Computed values

Formula  Case  Functional  Remark  Result
low-density amorphous InGaZnO4 (5.53 g/cm³)  O atom (bonded to 1 In, 1 Ga and 2 Zn; 3.20 Å from the defect) at interstitial H (charge +1; as a hydroxyl; nearest metals Ga at 2.4 Å, Ga at 2.6 Å, Zn at 2.6 Å, Zn at 2.9 Å and Ga at 3.0 Å)  r²SCAN  not checked against measurements; a learned potential made the glass; without the cell's charged background, about 0.2 eV higher per unit of positive charge; with the core hole its sign may differ  initial-state O 1s binding-energy shift (relative to its element's mean in the defect-free film) 0.35 eV; initial-state O 1s binding-energy shift (relative to the same atom without the defect) 0.43 eV
pair of neutral B and La atoms in vacuum  lowest electronic state obtained, classical binary collision, repulsive part of the potential only, energy in the centre-of-mass frame  scalar-relativistic CCSD(T)  not checked against measurements; less sure, as one determinant describes the pair poorly  momentum-transfer cross section (at 1000 eV) 0.729 Å²; momentum-transfer cross section (at 3000 eV) 0.310 Å²